DFT results

wurtzite AlN with La on 33.3% of the cation sites, (0001) film at -2% biaxial strain, one quasi-random Al32La16N48 cell, uniform polarization reversal through the layered hexagonal structure | HSE06 on r2SCAN+rVV10 geometries (remark: not checked against measurements; the saddle didn't fully converge) | barrier height for polarization switching 299.9 meV per formula unit
polar orthorhombic HfO2 (space group Pca2₁), (111) film at +2% in-plane biaxial strain, single-domain switching, cross-plane oxygen motion through Pbcm | DFT (PBEsol) (remark: not checked against measurements) | barrier height for polarization switching 185.4 meV per formula unit | c-axis spontaneous polarization, half the polarization change on switching 70.9 μC cm⁻²
wurtzite AlN alloyed with Ca and Zr at 4.17% and 4.17% of the cation sites, respectively, 0 GPa, one Al44Ca2Zr2N48 quasirandom supercell, spatially uniform +P to −P switching through P6_3/mmc | DFT-LDA (remark: not checked against measurements) | barrier height for polarization switching 165.9 meV per formula unit | ΔE between final and initial polarization states, E_final − E_initial, with dopants kept on their original sites 6.6 meV per formula unit | c-axis spontaneous polarization, half the polarization change on switching 129.0 μC cm⁻²
HfO2:Ba (Pca2₁, 3.12% cation-site substitution, 1.56% of O sites vacant for charge balance), biaxially strained (-3%) (001) film, single Hf31BaO63 SQS, coherent polarization reversal by exchange of the polar and nonpolar spacer layers | r2SCAN+rVV10 (remark: not checked against measurements) | barrier height for polarization switching 110.3 meV per formula unit | ΔE between final and initial polarization states, E_final − E_initial, with dopants kept on their original sites 45.8 meV per formula unit | c-axis spontaneous polarization, half the polarization change on switching 58.9 μC cm⁻²
boron-doped wurtzite AlN (4.17% of cation sites), (0001) film, biaxial strain ε = -1%, one Al46B2N48 quasirandom cell, lowest-lying unconstrained +P to −P path found, 48 f.u. | r2SCAN meta-GGA (remark: not checked against measurements) | barrier height for polarization switching 87.6 meV per formula unit
ZrO2:Ni (Pca2₁, 6.25% cation-site substitution, 3.12% of O sites vacant for charge balance), zero external stress, single Zr30Ni2O62 SQS cell, lowest-lying free (unconstrained) switching path found, 32-f.u. cell | DFT (PBEsol) (remark: not checked against measurements) | barrier height for polarization switching 17.3 meV per formula unit
gadolinium-doped wurtzite AlN (16.7% of cation sites), Al40Gd8N48 SQS (one configuration), (0001) film strained biaxially by -3%, homogeneous +P to -P or reverse switching through the layered hexagonal structure | DFT-LDA (remark: not checked against measurements) | barrier height for polarization switching 568.7 meV per formula unit | ΔE between final and initial polarization states, E_final − E_initial, with dopants kept on their original sites 9.0 meV per formula unit
polar orthorhombic (Pca21) Hf0.5Zr0.5O2 with La on 6.25% of the cation sites, Sc on 6.25% of the cation sites and compensating vacancies on 3.12% of the O sites, stress-free, one quasi-random Hf14Zr14La2Sc2O62 cell, lowest unconstrained path found for polarization reversal in 32 formula units | DFT-LDA (remark: not checked against measurements; the polar phase is strongly distorted) | barrier height for polarization switching 84.5 meV per formula unit